[r²SCAN+rVV10] ikunolite (Bi₄S₃), (0001) surface plane: γ_surf = 0.2 J m⁻²
[DFT (r2SCAN)] monoclinic AgCo₂O₄(001) surface (P2/m): γ_surf = 0.8 J m⁻²
[r²SCAN+rVV10] trigonal La₄Ir₉B₂(101̄0) surface (P3̄m1): γ_surf = 2.2 J m⁻²
[DFT (r2SCAN)] Mo2MnSi2 (P4/mbm), (211) surface: γ_surf = 2.0 J m⁻²